Simulation summary

Formula & Space group & Method & Remark & Result \\
\hline
ZrPd6Zn & P4/mmm & r2SCAN & - & EFG Vzz (Zr) -1.01 ×10²¹ V/m²; EFG asymmetry (Zr) 0.00; Zr quadrupolar coupling magnitude 4.28 MHz; position of the highest-frequency peak in the zirconium NQR spectrum 1.28 MHz; EFG Vzz (Zn) 0.26 ×10²¹ V/m²; EFG asymmetry (Zn) 0.00 \\
Fe4O5F3 & P-1 & r²SCAN+U shifted to the HSE06 gap & - & calculated E_onset − Eg 0.38 eV; absorption threshold for vertical transitions at α = 10 μm⁻¹ 1.75 eV; linear absorption coefficient (direct transitions, 589 nm) 14 per μm; ideal solar cell efficiency η (thickness L = 0.5 μm, direct absorption) 21.9 % \\
YMg3Pt2 & C2/m & r2SCAN & - & density of states at the Fermi level 0.44 per eV per atom \\
Sr2YBiO6 & C2/m & r2SCAN & - & EFG Vzz (Bi) -2.84 ×10²¹ V/m²; EFG asymmetry (Bi) 0.48; Bi quadrupolar coupling magnitude 29.0 MHz; position of the highest-frequency peak in the bismuth NQR spectrum 4.73 MHz \\
MoRh4Pt4 & I4/mmm & r2SCAN & - & density of states at the Fermi energy including spin-orbit interaction 0.97 per eV per atom \\
ZrPtCu4 & F-43m & r2SCAN & - & density of states at the Fermi energy including spin-orbit interaction 0.21 per eV per atom; cohesive energy per atom with spin-orbit coupling (SOC) 4.81 eV per atom \\
Pd5Te & Cmmm & r2SCAN & - & ΔEf -0.16 eV per atom \\
Cs3La2TbSe6 & C2/m & HSE06 & 4f levels left out & calculated min. direct gap 3.06 eV \\
BaGa2Si2O8 & C2/c & r2SCAN & - & electron effective mass m* 0.47 m_e \\
ZrNiZn & P-62m & r2SCAN & - & reflectivity at 450 nm 59 %; reflectivity at 550 nm 59 %; reflectivity at 633 nm 59 %; reflectivity at 650 nm 59 % \\
MgPd2Te & P4/mmm & r2SCAN & - & minimum Mg–Pd interatomic distance 2.88 angstrom; minimum Pd–Te interatomic distance 2.88 angstrom \\
SrIr2Ga2 & P4/nmm & r2SCAN & - & ε2 at 0.5 eV excluding the intraband (Drude) term 52; ε2 at 0.75 eV excluding the intraband (Drude) term 33; ε2 at 1 eV excluding the intraband (Drude) term 31; ε2 at 1.25 eV excluding the intraband (Drude) term 26; ε2 at 1.5 eV excluding the intraband (Drude) term 25; ε2 at 2 eV excluding the intraband (Drude) term 23 \\